the hafnium tantalum niobium nitride HfTa2Nb2N5 (space group I4mm, No. 107) (I4mm order with 40% unlike pairs) was studied in r2SCAN+D3(BJ)-ATM, where its density of states within about 0.4 eV of the Fermi energy equals 0.326 states/eV per atom.
intermetallic LuMn4Al8 (space group I4/mmm, No. 139) was studied in DFT (PBEsol), where its density of states within about 0.4 eV of the Fermi energy equals 0.656 states/eV per atom.